Calculated properties

At the r2SCAN on r2SCAN+rVV10 geometries level, a surface Cu atom (bonded to 9 Cu, and to F of the adsorbate; level with the adsorbate-free surface's top heavy atom; one of 6 alike) beside reacted NF3 (split into FN (on Cu) and 2 × F (on Cu)) on clean Cu(111) (1.14 nm⁻² coverage) (remark: other products may be lower) shows a Bader charge of Cu (ground state) of 0.21 e, a Bader charge of Cu (with the core hole, counting its charge) of 0.70 e and a range of the initial-state Cu 2p3/2 shifts over the like atoms (highest less lowest) of 0.12 eV.